P trapped at a vacancy of Sc in Al3Sc [Pm-3m] (P next to 8 Al and 1 Sc, including the vacancy's formation, P taken from P2 gas, removed Sc referred to the pure element) was studied in RPBE on rescaled r2SCAN geometries (remark: not checked against measurements), where its energy of solution ΔE_sol (ZPE not included) equals 1.95 eV and its zero-point-corrected dissolution energy (zero-point term from r²SCAN) equals 1.97 eV.